crystal & space group & theory & calculated E_g^dir [eV] & calculated band gap with SOC [eV] & theoretical density [g/cc] & decomposition energy ΔE_d (compound minus competing phases) [meV per atom] \\
\hline
In(SeO3)(OH) & P-1 & HSE06 & 5.13 & 5.12 & 4.63 & -1 \\